1. BaCuGe (Pnma, no. 62): r2SCAN meta-GGA average interband contribution to Im(ε) in the 800–2500 nm range 14
2. TiTa3Ge2C2 (P3m1): r2SCAN meta-GGA average interband contribution to Im(ε) in the 800–2500 nm range 37
3. Pt4Cu7Au (P-3m1): r2SCAN meta-GGA average interband contribution to Im(ε) in the 800–2500 nm range 44
4. AlGa₂Zr (I4̄m2, no. 119): r2SCAN meta-GGA average interband contribution to Im(ε) in the 800–2500 nm range 14